First-principles data

LAK on r2SCAN geometries predicts that Br-doped SnO2 (P42/mnm, 3.12% of O sites substituted, 1.7×10²¹ cm⁻³) (periodic array of neutral dopants, at the undoped r2SCAN lattice, site symmetry m, no spin-orbit coupling) (remark: the same calculation in HSE06 missed its lab check; another form is close in energy, and other methods may prefer it) has a ΔEBM (pristine host, rigid-band model, equal electron density) of 1.776 eV, an electron optical mass (pristine host, rigid-band model, same carrier concentration) of 0.454 m_0 and an unscreened plasma frequency ħω_p (rigid-band model of the undoped host, same electron density) of 2.29 eV. rev-vdW-DF2 predicts that RuO(C2H5)F3 on the (0001) surface of ruthenium has a shortest adsorbate-surface Ru-Ru bond length of 2.45 Å, a smallest bond length between C of the adsorbate and Ru of the surface of 2.34 Å, a smallest bond length between H of the adsorbate and Ru of the surface of 1.81 Å, a smallest bond length between F of the adsorbate and Ru of the surface of 2.04 Å, a smallest bond length between O of the adsorbate and Ru of the surface of 2.02 Å and a r(Ru–C) within the adsorbate of 2.04 Å. r2SCAN meta-GGA gives a Ga atom (neighbours O at 1.83, 1.84 and 1.86 Å; nearest metal In at 2.94 Å; 1.67 Å from the defect) with the most spin in its sphere at an O vacancy (charge +1; the missing O was bonded to 2 In, 1 Ga and 1 Zn; nearest metals Ga at 1.7 Å, Zn at 2.0 Å, In at 2.5 Å, In at 2.9 Å and Ga at 3.2 Å) in amorphous InGaZnO4 with a low mass density of 5.53 g cm⁻³ (remark: not checked against measurements; a learned potential made the glass; this method's Ga and In couplings were 30 to 70% too small in two measured radicals; the isotropic part lacks core polarization; this form is never the stable one in HSE06) a ⁶⁹Ga Fermi-contact hyperfine constant of 1382 MHz, a smallest-magnitude principal value of the ⁶⁹Ga hyperfine tensor of 1323 MHz, a ⁶⁹Ga hyperfine coupling Ayy (intermediate-magnitude principal value) of 1326 MHz and a ⁶⁹Ga HFC tensor principal value of greatest magnitude of 1496 MHz. RPBE on r2SCAN+rVV10 geometries predicts that one Ru atom on free-standing graphene with a single C vacancy, at 2% biaxial tension (remark: the same calculation in r2SCAN+rVV10 missed its lab check) has a binding energy at the most stable site, relative to the free atom (positive = bound) of 8.51 eV, an ETS (through-sheet penetration, free atom = 0) of -4.95 eV, an energy at the most stable site relative to an adatom on the pristine sheet of -7.33 eV and an energy at the through-sheet saddle point with respect to an adatom on the defect-free sheet of -3.77 eV. r2SCAN+rVV10 on rescaled rev-vdW-DF2 geometries predicts that F substituting for one Mo atom at a depth of 2.4 Å in Si-terminated hexagonal MoSi2(10-11) (relaxed F position: off-site) (remark: the same calculation in rev-vdW-DF2 missed its lab check on pure metals; metastable, as the impurity lies over 1 eV lower away from the site) has an E_sub (F from HF(g) − ½H2(g), Mo to Mo(s)) of 3.08 eV and a segregation energy relative to the equivalent site 4.6 Å below the surface (negative if this site is favored) of -0.75 eV. optB88-vdW//rev-vdW-DF2 predicts that the reaction cyclo[CCCHCHCH]* → CHCHCCCH* on Co/Si-terminated CoSi(100) precovered with 16.2 Si per nm² (slab cell with a surface area of 1.17 nm²) (remark: the same calculation in rev-vdW-DF2 missed its lab check on clean surfaces' barriers; the barrier may be far too high, as the path may not begin at the reactant's lowest pose; the surface itself rearranges; the layer rearranges into a lower form than its reference; the layer is metastable) has a ΔΔE_TS (covered − clean, each vs. gas phase) of 0.06 eV. RPBE on rescaled rev-vdW-DF2 geometries gives outward diffusion of H at the Ir(100) surface (1.7 H atoms/nm², from its most stable site up to 2.15 Å deep to that on the surface) (remark: the real surface reconstructs, unlike this one) an overall activation energy (no ZPE) of 0.24 eV. HSE06 hybrid DFT gives Zn replacing In next to a H interstitial in bixbyite diindium trioxide (charge +1, spin 1/2, on the In site with 6 O at a mean 2.19 Å, about C1 symmetry, nucleus: In with 6 O at 2.12 to 2.27 Å, 2.27 Å from the atom with the most spin) a CQ(¹¹⁵In) of 190 MHz, an asymmetry parameter η of 0.48, an atomic spin population (Voronoi partitioning) of -0.005 electrons, a l = 0 projected spin population in the atom's PAW sphere of -0.002 electrons, a p-orbital spin population in the atom's PAW sphere of -0.005 electrons and an integrated d spin density inside the atomic PAW sphere of -0.001 electrons. RPBE//rev-vdW-DF2 gives the reaction SiF* + H* → HF* + Si* on Si-terminated TaSi2(10-12) an E_act vs. separately adsorbed reactants of 2.09 eV. transition-state theory on optB88-vdW//r2SCAN+rVV10 gives tricarbonyl(trimethylenemethane)ruthenium adsorbed on a full inhibitor layer of aniline (bound by aniline → C6H6N* + ½ H2; 2.0 per nm²), less one molecule per cell, on Co(0001) (clean surface) (at a gas pressure of 10 Pa, in a 1.47 nm² simulation cell) (remark: not checked against measurements; with estimated vibrations) a lg θeq for molecular adsorption at 250 °C, with no reactions considered of -7.7. transition-state theory on r2SCAN+rVV10 predicts that the ligand transfer F* + HCl → Cl* + HF, which hands Cl to a top Hf atom (originally bonded to 6 F) on a-HfF4 (1.39 nm² slab cell) (remark: this method missed its lab check on barriers; one site of one small amorphous model; the products lie above the transition state) has a log10 r (r in s⁻¹ per free site) from the gas phase at 1 Torr, 250 °C of 4.7, a log10 r (r in s⁻¹ per free site) from the gas phase at 1 Torr, 350 °C of 4.3, a log10 k_ads→TS (s⁻¹) at 150 °C, adsorbed state as reactant of 9.6, a log10 k_ads→TS (s⁻¹) at 250 °C, adsorbed state as reactant of 10.2 and a log10 k_ads→TS (s⁻¹) at 350 °C, adsorbed state as reactant of 10.6. r2SCAN meta-GGA predicts that substitutional Hf in alpha-germanium (neutral, Hf relaxed off-center, resembling a vacancy-interstitial pair) (remark: rough, as its electronic state depends on the k-points) has a d(Hf–Ge) for the 2 closest Ge neighboring Hf or its starting site of 2.64 Å, a longitudinal force constant between Hf and each of the 2 nearest Ge atoms neighboring it or its starting site of 6.6 eV/Å², a 3rd shortest Hf–Ge distance, counting neighbors of Hf and of its unrelaxed position of 2.65 Å, a Hf–Ge stretching force constant for the 3rd nearest Ge among the neighbors of Hf and of its initial site of 6.2 eV/Å², a Hf–Ge distance (4th to 5th nearest Ge among the neighbors of Hf and of its initial site) of 2.68 Å and a radial force constant for the 4th to 5th shortest Hf–Ge contacts (counting Ge atoms neighbouring Hf or its unrelaxed site) of 5.4 eV/Å². DFT (PBEsol) gives the band of the skeletal bend at Hf bonded to six O (mixed with the skeletal bend at Mo bonded to five C and O; skeletal bend at Hf bonded to seven O; one mode per cell) at the reacting site after the step Mo(CO)6 → Mo(CO)5* + CO on hydroxylated (-111) face of monoclinic-phase HfO2 with singly coordinated OH at 2.3 nm⁻² and bridging OH at 2.3 nm⁻² (1.3 nm² per periodic cell) (remark: not checked against measurements; the product may have lower forms; less sure, as it couples to atoms that were held) an integrated IR absorption intensity per cell, polarised along the surface normal of 3.7 km/mol. DFT (PBEsol) gives an isolated Cu adatom on Mo(110) whose top layer contains Al at a fraction of 1/4 (remark: not checked against measurements; the added element's arrangement is assumed) a hopping diffusion barrier E_hop along the lowest-barrier direction of 0.435 eV. r2SCAN+rVV10 predicts that the band of the skeletal bend at C bonded to four Si (mixed with the motion of the slab's own bonds; one mode per cell) at the reacting site after the step Si2H6(g) → Si2H5* + H* (at the two atoms of one dimer (bare Si and bare C)) on bare Si(001)-2×1 (2.4 nm² per periodic cell) (remark: the product may have lower forms) has an ω_harm of 595 cm^-1. HSE06 hybrid DFT predicts that oxygen vacancy in amorphous mixed In–Ga oxide, metal ratio In:Ga = 1:2 (remark: a learned potential made the glass; not checked against measurements; the RPA puts such levels lower in energy; some of its traps are shallow in r2SCAN, and may ionise in a larger cell) has a standard deviation of the (+2/0) charge transition level over sites of 0.48 eV, a transition energy E(+2/0), standard deviation over sites, after any downhill jump in each charge state of 0.40 eV and a σ[ε(+2/0)] over sites, both charges kept on one site of 0.41 eV. scalar-relativistic r2SCAN predicts that an isolated pair of neutral O and Ca atoms (lowest electronic state found, spin-unrestricted) (remark: spin-contaminated, so the true ground state's may differ) has a twice the total spin projection (2S_z) at 0.125 Å of 0.00, a twice the total spin projection (2S_z) at 0.15 Å of 0.00, a twice the total spin projection (2S_z) at 0.2 Å of 0.00, a twice the total spin projection (2S_z) at 0.25 Å of 0.00, a twice the total spin projection (2S_z) at 0.3 Å of 0.00 and a twice the total spin projection (2S_z) at 0.35 Å of 0.00. r2SCAN+rVV10 predicts that one Kr atom in organosilicate glass (SiCOH) with one methyl group to three Si (modelled as Si30C10O55H30) (at one cell's bottleneck, centred 1.52 Å from the nearest atom of the undisturbed glass, closest contact Kr to H 2.78 Å, at the transition state) (remark: the glass is a bond-switching model) has a QTAIM charge of Kr of 0.00 e, a displacement of the most displaced atom of the amorphous host of 1.50 Å and an E_strain (glass) of 0.21 eV. transition-state theory on optB88-vdW//r2SCAN+rVV10 predicts that the reaction O-H* + MoO2Br2 → O-MoO2Br* + HBr at a full inhibitor layer of acetic acid (bound by AcOH + OH* → C2H3O2* + H2O; 3.4 per nm²), less one molecule per cell, on amorphous SiO2 surface bearing 4.1 OH groups per nm² (at a gas pressure of 10 Pa, in a 1.45 nm² simulation cell) (remark: not checked against measurements; one patch of a glass that a learned potential made; the slab has a lower form; with estimated vibrations) has a log10 of the net rate per site in s⁻¹ at 250 °C, for this reaction in the absence of competing ones of -0.1, a log10 of the net rate per site in s⁻¹ at 400 °C, for this reaction in the absence of competing ones of -0.3 and a log10 of the net rate per site in s⁻¹ at 550 °C, for this reaction in the absence of competing ones of -0.3. DD-PBE0 on r2SCAN geometries gives an interstitial Mg atom in organosilicate glass (SiCOH) with CH3:Si = 1:1 (average of the lowest-energy sites of the cells) (remark: not checked against measurements; the glass is a bond-switching model) a trap level Et − Ev (2+/0) of 5.36 eV. PBEsol on r2SCAN+rVV10 geometries gives an isolated slab with 8 metal-atom layers built from bulk P42/nmc Hf0.5Zr0.5O2 in the (100) orientation (hkl for a 3.6 × 3.6 × 5.2 Å cell, Hf/Zr planes alternating, 3 × (O → 2 F) per face per 37 Å²) (remark: not checked against measurements; it may have no barrier to the lower form; only metastable) a surface energy per unit area (mean of both faces, relative to the crystal and free HF and H2O at 0 K) of -0.7 J m-2, a ΔE vs. bulk m-phase (P21/c) and free HF and H2O at 0 K of -104.9 meV per cation and an absolute vacuum-level difference between the two surfaces of 0.60 eV. detailed balance with unit sticking on r2SCAN+rVV10//rev-vdW-DF2 predicts that BF3 on the (111) surface of rhodium (remark: the same calculation in rev-vdW-DF2 missed its lab check on binding energies; the slab's lower magnetic state isn't used) has a log10 of the rate constant for desorption in s⁻¹ at 200 °C of 11.4, a log10 of the rate constant for desorption in s⁻¹ at 300 °C of 11.8 and a log10 of the rate constant for desorption in s⁻¹ at 400 °C of 12.1. r2SCAN molecular dynamics predicts that a recoiling O atom in Al2O3 (corundum structure, bonded to 4 Al, 190-atom cell at 0 K, kicked along [-0.2 -0.8 1 -0.17], 61° from pointing at a bonded neighbour, on a line that passes 0.9 Å from the Al atom 3.1 Å ahead, one trajectory after a recoil of 24.8 eV) has a time to peak potential energy of 47.2 fs, a displacement of the primary knock-on atom from its lattice site at maximum potential energy of 2.57 Å, an Al–Al distance of closest approach in the simulation cell of 2.37 Å, an Al–O distance of closest approach in the simulation cell of 1.47 Å and an O–O distance of closest approach in the simulation cell of 1.34 Å. DFT (PBEsol) gives perovskite SrTiO3 with 1 Zr for Ti in 4 formula units ((001) film at -2% biaxial strain, space group P4) (remark: not checked against measurements; for one orientation of the dopants) a strain energy E_strain relative to the zero-stress cell of 19.4 meV per formula unit and a mean of the two in-plane principal stresses (tension taken as positive) of -3.9 GPa. DFT (PBEsol) gives wurtzite AlN with 83.3% Ga on the cation sublattice (0 GPa, Ga40Al8N48 quasirandom supercell, single configuration, one polar domain) (remark: the same calculation in r2SCAN+rVV10 missed its lab check) a piezoelectric coefficient d33 of 3.0 pm/V, a piezoelectric coefficient d31 of -1.6 pm/V, a piezoelectric coefficient d15 of -3.4 pm/V and a thin-film piezoelectric coefficient d33,f along c, substrate-clamped of 2.21 pm/V. harmonic transition-state theory on rev-vdW-DF2 predicts that SiH3Cl* → SiH3* + Cl* on the Si-terminated Mo3Si(110) surface (remark: this method missed its lab check on barriers) has a log10(k1/s⁻¹), forward step, T = 200 °C of 10.4, a log10(k1/s⁻¹), forward step, T = 300 °C of 10.8, a log10(k1/s⁻¹), forward step, T = 400 °C of 11.0, a base-10 logarithm of the per-site reverse rate constant in s⁻¹ at 300 °C and unit coverages of 11.0 and a log10 γ at 300 °C, γ = reaction probability per gas-surface collision of 0.0. HSE06 ΔSCF on r2SCAN geometries predicts that S replacing N next to interstitial N in wurtzite aluminium nitride (charge 0, atom: Al with 4 N at 1.86 to 2.31 Å and 1 S at 2.14 Å, 2.1 Å from the defect) (remark: such values missed their lab check, which had only other elements) has an Al 2p XPS chemical shift relative to the defect-free host of 0.20 eV. r2SCAN-D4//rev-vdW-DF2 predicts that solid V(thd)2O (molecular crystal, space group P21, 2 formula units per primitive cell, an ordered model of a disordered crystal) (remark: the same calculation in rev-vdW-DF2 missed its lab check on differences between like compounds) has a sublimation energy excluding zero-point and thermal contributions of 132.4 kJ/mol, a molar enthalpy of sublimation at T = 298 K, taken as the electronic sublimation energy minus 2RT of 127.5 kJ/mol and a D4 London dispersion contribution to the sublimation energy (no vibrations) of 91.5 kJ/mol. RPBE//rev-vdW-DF2 gives SiHF adsorbate on the silicon-terminated (111) face of TiSi2 in the C54 structure (remark: the same calculation in rev-vdW-DF2 missed its lab check) an E_f [HF(g)/SiH4(g)/H2(g) reference] of -1.10 eV. transition-state theory on optB88-vdW//r2SCAN+rVV10 predicts that MoCl5 adsorbed on a full inhibitor layer of trimethoxy(propyl)silane (bound by Si(nPr)(OMe)3 + H* → SiC5H13O2* + CH4O; 2.0 per nm²), less one molecule per cell, on amorphous TiO2 surface bearing 4.1 OH groups per nm² (in-plane cell area 1.46 nm²) (remark: not checked against measurements; one patch of a glass that a learned potential made; with estimated vibrations) has an Arrhenius desorption activation energy of the intact molecule at 400 °C of 1.53 eV, a 250 °C rate constant for desorption as the intact molecule, as log10(k/s⁻¹) of 3.0, a 400 °C rate constant for desorption as the intact molecule, as log10(k/s⁻¹) of 6.3 and a 550 °C rate constant for desorption as the intact molecule, as log10(k/s⁻¹) of 8.4. r2SCAN meta-GGA gives a Si antisite on the N site next to a vacant N site in β-trisilicon tetranitride (3-fold Si-coordinated N site (mean distance 1.73 Å) and 3-fold Si-coordinated N site (mean distance 1.74 Å), total magnetic moment 0 μB for q = 0 and 1 μB for q = -1, metastable configuration for q = -1) (remark: one charge is never the lowest (negative U); this method missed its lab check) an acceptor ionization energy (0/1-) of 3.08 eV and a trap depth Ec − Et (0/1-) of 1.91 eV. transition-state theory on r2SCAN+rVV10 predicts that the etch step NF3(g) → F (on 1 Pt) + NF2 (on 1 Pt) (NF3 breaking its N-F bond) on clean Pt(111) slab (1.07 nm² slab cell) (remark: not checked against measurements; its electronic state is in doubt) has a log10 r (r in s⁻¹ per free site) from the gas phase at 1 Torr, 25 °C of 2.5, a log10 r (r in s⁻¹ per free site) from the gas phase at 1 Torr, 250 °C of 2.2, a log10 r (r in s⁻¹ per free site) from the gas phase at 1 Torr, 600 °C of 2.3, a log10 k_ads→TS (s⁻¹) at 25 °C, adsorbed state as reactant of 8.3, a log10 k_ads→TS (s⁻¹) at 250 °C, adsorbed state as reactant of 10.0 and a log10 k_ads→TS (s⁻¹) at 600 °C, adsorbed state as reactant of 11.0.